SevenNet-0 (machine-learned potential) run on ThCo2Ge2 (space group P4/nmm) finished: bulk modulus = 140 GPa
PBE run on Sr2SnHfO6 (space group Fm-3m) finished: density = 6.736 g/cm³, mean distance to the nearest neighbour = 2.232 Å, lattice constant a = 8.245 Å, mean distance from the Sr site to its 3 nearest neighbours = 2.915 Å